Simulation summary

formula & system & method & remark & result \\
\hline
O_i in a-In-Ga-Zn-O (In:Ga:Zn = 2:1:3) & mean over sites, Fermi level at the conduction band minimum, against ½O$_{2}$ & HSE06 (relaxed in HSE06) & a learned potential made the glass; not checked against measurements, and a related check on crystals missed & energy required to form the defect in charge state 0 0.78 eV; energy required to form the defect in charge state -1 0.45 eV; energy required to form the defect in charge state -2 -0.73 eV \\
COH adsorbate on IrSi(011) with Si termination, indexed with axes b < a < c & - & rev-vdW-DF2 & this method missed its lab check & formation energy E$_{f}$ with respect to gaseous CH$_{4}$, H$_{2}$O and H$_{2}$ 1.91 eV \\
atomic B adsorbed on Si-terminated tetragonal MoSi2(112) & - & r²SCAN+rVV10//rev-vdW-DF2 & the same calculation in rev-vdW-DF2 missed its lab check; the surface itself rearranges; an adsorbed atom has sunk below the surface & E$_{f}$ (vs. BH$_{3}$(g), H$_{2}$(g)) -0.53 eV \\
interstitial H near the interface of amorphous Al2O3 on amorphous In3GaZn2O8 & 3.2 Å into the amorphous Al2O3 from interface 1, bonded to 1 O at charge +1, bonded to 2 Al + 1 Zn at charge -1, Fermi level at the VBM of amorphous In3GaZn2O8, against H2 molecules & r2SCAN meta-GGA & one site in one model; its depth differs with its charge; not checked against measurements & formation energy of the -1 charge state 3.96 eV \\